Within r²SCAN, the (10-10) face of Ti<sub>3</sub>Ni<sub>3</sub>GeSi<sub>2</sub> [P-62m] (5.3 Å thick film) is found to have a nearest-neighbor distance averaged over all atoms of 2.404 angstrom, a vertical distance between the film's topmost and bottommost nuclei of 4.253 angstrom and a minimum atomic pair distance r<sub>min</sub> of 2.300 angstrom.

Within PBEsol, Y<sub>3</sub>PtPd<sub>2</sub>In<sub>3</sub> [P-62m] is found to have a calculated band gap of 0.0 eV.

Within r²SCAN, the (110) surface of Ag2Cu3F8 [C2/m] (15.3 Å film) (remark: doubtful: the cells may differ in a second way, such as a distortion that only some of them made, so their differences needn't come from the stated change) is found to have an ionization potential of 6.5 eV.

Within r2SCAN+SOC, a neutral Ge monovacancy (VGe) (4-fold site) in Ca<sub>2</sub>Cu<sub>4</sub>PtGe<sub>3</sub> [P-4m2] (supercell size: 30 atoms) is found to have an electronic density of states near the Fermi level (within about 0.4 eV) of 0.396 states/eV per atom.

An isolated sheet of NbSe<sub>5</sub> [Cmcm] (1-layer-thick film) was studied in HSE06+D3(BJ), where its calculated band gap equals 0.0 eV.

Within r²SCAN, the (010) face of CoPt<sub>2</sub>Ni<sub>3</sub> [Cm] (7.9 Å thick film) is found to have a nearest-neighbor distance averaged over all atoms of 2.478 angstrom, a vertical distance between the film's topmost and bottommost nuclei of 6.603 angstrom and a minimum atomic pair distance r<sub>min</sub> of 2.415 angstrom.

Within TASK, Hg at the Ga position (HgGa) in YPd<sub>8</sub>Ga<sub>4</sub> [C2/m] (1 in every 8 substituted) is found to have an electronic density of states near the Fermi level (within about 0.4 eV) of 0.354 states/eV per atom.

Within PBEsol, the (100) face of YCoGe<sub>2</sub> [Cmcm] (6.1 Å thick film) is found to have a specific surface energy of 1.5 J m⁻².

Mo substituting for V in Ta2NbVN4 [P-6m2] (1 in 4) was studied in r2SCAN+rVV10, where its substitutional energy equals 1.4 eV.

Within r²SCAN, the (10-10) face of TaRu<sub>5</sub> [P-62m] (12.3 Å thick film) is found to have a specific surface energy of 3.1 J m⁻².

MoCoSi [Pnma] was studied in r²SCAN, where its E<sub>f</sub> equals -0.4 eV per atom.

A neutral Cu interstitial in La2PoH4 [R-3m] (49-atom cell) was studied in HSE06, where its calculated width of the largest electronic gap close to E<sub>F</sub> equals 1.781 eV and its calculated energy gap between occupied and unoccupied states equals 0.000 eV.